Ga2AlNP2 (space group I-4m2, No. 119) / PET-OMat-S (machine-learned potential) / G_Hill 57.36 GPa / E_VRH 143.3 GPa / second-order elastic constant C11 186.1 GPa / second-order elastic constant C12 35.30 GPa / second-order elastic constant C13 67.61 GPa / second-order elastic constant C33 144.3 GPa
Hf3C2O (space group C2/m, No. 12) / MACE-MPA-0 (machine-learned potential) / G_Hill 146.6 GPa / E_VRH 364.3 GPa / Poisson's ratio (Hill) 0.243 / polycrystalline longitudinal elastic wave velocity v_l 5.766 km/s / transverse elastic wave velocity in the polycrystal 3.360 km/s / elastic-constant Debye temperature T_D 481.1 K
Al2B2P3Sb (space group R3m) / PET-OMat-S (machine-learned potential) / G_Hill 60.71 GPa / E_VRH 150.1 GPa / second-order elastic constant C11 171.9 GPa / second-order elastic constant C12 49.84 GPa / second-order elastic constant C13 46.88 GPa / second-order elastic constant C33 229.1 GPa
Cs4CrSe3S (space group Cm, No. 8) / PET-OMat-S (machine-learned potential) / G_Hill 5.39 GPa / E_VRH 14.09 GPa / largest normal-mode wavenumber at the simulation cell's Brillouin-zone center 388.8 1/cm / excess enthalpy over a mechanical mixture of I-42m Cs4CrSe4 and I-42m Cs4CrS4 0.127 meV atom⁻¹ / Poisson's ratio (Hill) 0.308 / polycrystalline longitudinal elastic wave velocity v_l 2.258 km/s
YIn2N3 (space group Immm, No. 71) / PET-MAD-S 1.6 (machine-learned potential) / G_Hill 93.99 GPa / E_VRH 235.8 GPa / Poisson's ratio (Hill) 0.254 / polycrystalline longitudinal elastic wave velocity v_l 6.158 km/s / transverse elastic wave velocity in the polycrystal 3.535 km/s / elastic-constant Debye temperature T_D 493.8 K
CdHgZn2Te4 (space group Pm, No. 6) / Stillinger-Weber (force field) / G_Hill 18.71 GPa / E_VRH 49.71 GPa / Poisson's ratio (Hill) 0.328 / polycrystalline longitudinal elastic wave velocity v_l 3.382 km/s / transverse elastic wave velocity in the polycrystal 1.710 km/s / elastic-constant Debye temperature T_D 181.8 K
CuAg3Zn2Si2S8 (space group C2, No. 5) / PET-MAD-S 1.6+D3(BJ) (machine-learned potential) / G_Hill 19.15 GPa / E_VRH 52.61 GPa / largest normal-mode wavenumber at the simulation cell's Brillouin-zone center 508.0 1/cm / excess enthalpy over a mechanical mixture of I-4 Cu2ZnSiS4 and I-4 Ag2ZnSiS4 3.900 meV atom⁻¹ / Poisson's ratio (Hill) 0.373 / polycrystalline longitudinal elastic wave velocity v_l 4.646 km/s
BeZn2Te3 (space group P3m1, No. 156) / DFT (PBEsol) / G_Hill 27.74 GPa / E_VRH 70.90 GPa / Poisson's ratio (Hill) 0.278 / polycrystalline longitudinal elastic wave velocity v_l 4.023 km/s / transverse elastic wave velocity in the polycrystal 2.231 km/s / elastic-constant Debye temperature T_D 249.9 K
PdAg2GaF6 (space group P-1, No. 2) / SevenNet-l3i5 (machine-learned potential) / G_Hill 12.01 GPa / E_VRH 32.54 GPa / Poisson's ratio (Hill) 0.355 / polycrystalline longitudinal elastic wave velocity v_l 2.997 km/s / transverse elastic wave velocity in the polycrystal 1.422 km/s / elastic-constant Debye temperature T_D 197.0 K
SrY2F8 (space group C2, No. 5) / DFT (PBEsol) / G_Hill 38.13 GPa / E_VRH 100.8 GPa / Poisson's ratio (Hill) 0.321 / polycrystalline longitudinal elastic wave velocity v_l 5.414 km/s / transverse elastic wave velocity in the polycrystal 2.779 km/s
Ba3Ni2RuIr3As6 (space group F222) / PET-OMat-S (machine-learned potential) / G_Hill 29.06 GPa / E_VRH 76.58 GPa / largest normal-mode wavenumber at the simulation cell's Brillouin-zone center 250.1 1/cm / excess enthalpy over a mechanical mixture of I-4m2 BaRuIrAs2 and I-4m2 BaNiIrAs2 -3.553 meV atom⁻¹ / Poisson's ratio (Hill) 0.317 / polycrystalline longitudinal elastic wave velocity v_l 3.567 km/s
Ni5Cu2 (space group C2/m, No. 12) / EAM (force field) / G_Hill 80.75 GPa / E_VRH 208.2 GPa / largest normal-mode wavenumber at the simulation cell's Brillouin-zone center 288.8 1/cm / Poisson's ratio (Hill) 0.289 / polycrystalline longitudinal elastic wave velocity v_l 5.517 km/s / transverse elastic wave velocity in the polycrystal 3.004 km/s